Calculated properties

At the r2SCAN level, Ti substituting for Cu at the coincidence interface of Al-terminated θ-CuAl2(001) with Ti(0001) (area per solute 1.08 nm², surface cell ratio 3:15, relative rotation 15°, residual Ti strain 0.1% / -3.6%) (remark: this method missed its lab check; an idealized interface, with no sites tried inside the Ti; the partner has distorted; the host has moments that may be an artifact; the interface was relaxed in a higher electronic state; may depend strongly on the coverage; the conductor would break within itself first; the fracture surfaces are metastable) shows a Rice-Wang change in work of separation per solute atom, solute on the Ti fracture surface (negative if embrittling) of 1.44 eV and a ΔW_sep per unit area, solute staying with the Ti slab on separation of 0.21 J/m^2.
According to PBEsol, Ge at the Σ7 (321)/[1̄11] symmetric tilt GB in bcc Mo (one segregated atom for every 0.93 nm² of boundary) (remark: only its sign in r2SCAN was checked against measurements) has a Rice-Wang change in cleavage work per impurity atom (negative when embrittling), impurity at its minimum-energy site on either cleaved surface of -1.13 eV.
According to r2SCAN, Ta substituting for Co at the coincidence interface of Si-terminated CoSi2(111) with Ta-terminated WC-type TaN(0001) (A = 0.86 nm² per solute, coincidence lattice of 7:12 surface meshes, azimuthal rotation 10.9°, TaN strained by -2.2% and -2.2%) (remark: this method missed its lab check; an idealized interface, with no sites tried inside the TaN; the conductor would break within itself first) has a Rice-Wang embrittlement energy per solute atom, signed negative for embrittlers and positive for cohesion enhancers, solute ending up on the TaN fracture surface of 2.04 eV and a change in Griffith work of interfacial separation due to the solute, per unit area, solute on the TaN free surface after cleavage of 0.38 J/m^2.
According to r²SCAN+rVV10, Ge at the CSL interface of Cu(111) with two graphene layers (one solute atom per 0.66 nm², matched at 12:13 surface cells, rotated by 16.1°, graphene strained by -1.5% and -1.5%) (remark: the same calculation in r2SCAN missed its lab check; an idealized interface, with no sites tried inside the graphene) has a Rice-Wang change in work of separation per solute atom, solute on the Cu fracture surface (negative if embrittling) of -0.11 eV and a ΔW_sep per unit area, solute staying with the Cu slab on separation of -0.03 J/m^2.
According to r2SCAN, Mg at the Ir(111)/TiN(111) coincidence interface with Ti-terminated TiN (A = 1.02 nm² per solute, coincidence lattice of 16:13 surface meshes, azimuthal rotation 13.9°, TiN strained by 0.8% and 0.8%) (remark: this method missed its lab check; an idealized interface, with no sites tried inside the TiN; the conductor would break within itself first) has a Rice-Wang change in work of separation per solute atom, solute on the Ir fracture surface (negative if embrittling) of -0.81 eV and a ΔW_sep per unit area, solute staying with the Ir slab on separation of -0.13 J/m^2.
At the PBEsol level, Se at the coincidence interface of Cu(111) with bcc Ta(110) (one solute atom per 0.78 nm², matched at 14:10 surface cells, rotated by 10.2°, Ta strained by 3.1% and -2.7%) (remark: the same calculation in r2SCAN missed its lab check; an idealized interface, with no sites tried inside the Ta; the conductor would break within itself first) shows a Rice-Wang change in work of separation per solute atom, solute on the Cu fracture surface (negative if embrittling) of -1.27 eV.
According to RPBE, cobalt at the Σ9 (114)[11̄0] symmetric tilt grain boundary in fcc iridium (one segregated atom for every 1.25 nm² of boundary) (remark: only its sign in r2SCAN was checked against measurements; the parted cell's thin grains changed as it relaxed) has a Rice-Wang change in cleavage work per impurity atom (negative when embrittling), impurity at its minimum-energy site on either cleaved surface of -0.21 eV.
According to PBEsol, NiSi₂(111)/TiN(111) coincidence interface with Si and N terminations respectively, As on a Si site (A = 0.88 nm² per solute, coincidence lattice of 7:12 surface meshes, azimuthal rotation 10.9°, TiN strained by -2.8% and -2.8%) (remark: the same calculation in r2SCAN missed its lab check; an idealized interface, with no sites tried inside the TiN; the conductor would break within itself first; the fracture surfaces are metastable) has a Rice-Wang embrittlement energy per solute atom, signed negative for embrittlers and positive for cohesion enhancers, solute ending up on the NiSi₂ fracture surface of -1.23 eV.
At the PBEsol level, Al₃Sc(111)/α-quartz SiO₂(0001) CSL heterointerface (O-terminated SiO₂) with interstitial H (A = 0.87 nm² per solute, coincidence lattice of 3:4 surface meshes, azimuthal rotation 30°, SiO₂ strained by 1.7% and 1.7%) (remark: the same calculation in r2SCAN missed its lab check; an idealized interface, with no sites tried inside the SiO2; the partner has distorted; a lower structure may exist; on the faces it's nearly two separate defects; the conductor would break within itself first; the fracture surfaces are metastable; the bare oxygen-rich face may have a lower form) shows a Rice-Wang embrittlement energy per solute atom, signed negative for embrittlers and positive for cohesion enhancers, solute ending up on the Al₃Sc fracture surface of -0.19 eV.
According to RPBE, substitutional Cu on W sites at the WSi₂(110)/TaN(0001) interface (tetragonal WSi₂, Ta-terminated WC-type TaN) (A = 0.71 nm² per solute, coincidence lattice of 4:9 surface meshes, azimuthal rotation 0.2°, TaN strained by 3.1% and 2.3%) (remark: the same calculation in r2SCAN missed its lab check; an idealized interface, with no sites tried inside the TaN; the conductor would break within itself first) has a Rice-Wang embrittlement energy per solute atom, signed negative for embrittlers and positive for cohesion enhancers, solute ending up on the WSi₂ fracture surface of -0.70 eV.
According to PBEsol, Ta at the coincidence interface of Rh(111) with Ta-terminated WC-type TaN(0001) (A = 1.00 nm² per solute, coincidence lattice of 16:13 surface meshes, azimuthal rotation 13.9°, TaN strained by 1.5% and 1.5%) (remark: the same calculation in r2SCAN missed its lab check; an idealized interface, with no sites tried inside the TaN; the conductor would break within itself first) has a Rice-Wang change in work of separation per solute atom, solute on the Rh fracture surface (negative if embrittling) of -0.42 eV.
At the RPBE level, the fcc Cu Σ13 (431)[1̄11] symmetric tilt grain boundary containing Mg (one segregated atom for every 0.98 nm² of boundary) (remark: only its sign in r2SCAN was checked against measurements) shows a Rice-Wang change in cleavage work per impurity atom (negative when embrittling), impurity at its minimum-energy site on either cleaved surface of 0.12 eV.
At the PBEsol level, Co substitution for Si at the (114)[11̄0] symmetric tilt GB in C11b-type MoSi₂ (one segregated atom for every 0.81 nm² of boundary) (remark: not checked against measurements; the fracture surfaces are metastable) shows a Rice-Wang change in cleavage work per impurity atom (negative when embrittling), impurity at its minimum-energy site on either cleaved surface of 1.51 eV.
At the RPBE+D4 level, Ni at the coincidence interface of Mo(110) with two sheets of graphene (one solute atom per 1.12 nm², matched at 16:22 surface cells, rotated by 6.2°, graphene strained by -0.1% and -2.6%) (remark: the same calculation in r2SCAN missed its lab check; an idealized interface, with no sites tried inside the graphene; its dispersion energy is unsure; its electronic state is unsure) shows a per-solute change in Griffith work of fracture with the solute retained on the graphene surface (Rice-Wang theory, negative if embrittling) of 4.11 eV.
According to r2SCAN, C on the Si site at the Si-terminated NiSi₂(111)/Si-terminated 3C-SiC(111) coincidence interface (A = 1.13 nm² per solute, coincidence lattice of 9:13 surface meshes, azimuthal rotation 13.9°, SiC strained by 2.9% and 2.9%) (remark: this method missed its lab check; an idealized interface, with no sites tried inside the SiC; the conductor would break within itself first; includes a transfer of charge that parted faces wouldn't have) has a Rice-Wang embrittlement energy per solute atom, signed negative for embrittlers and positive for cohesion enhancers, solute ending up on the SiC fracture surface of -0.21 eV and a change in Griffith work of interfacial separation due to the solute, per unit area, solute on the SiC free surface after cleavage of -0.03 J/m^2.
At the r2SCAN level, P on Mo at the coincident-site interface of tetragonal MoSi₂ (110) and β Si₃N₄ (0001) (A = 0.53 nm² per solute, coincidence lattice of 3:1 surface meshes, azimuthal rotation 29.9°, Si₃N₄ strained by 3.1% and 2.8%) (remark: this method missed its lab check; an idealized interface, with no sites tried inside the Si3N4; the fracture surfaces are metastable) shows a Rice-Wang embrittlement energy per solute atom, signed negative for embrittlers and positive for cohesion enhancers, solute ending up on the MoSi₂ fracture surface of 0.12 eV and a change in Griffith work of interfacial separation due to the solute, per unit area, solute on the MoSi₂ free surface after cleavage of 0.04 J/m^2.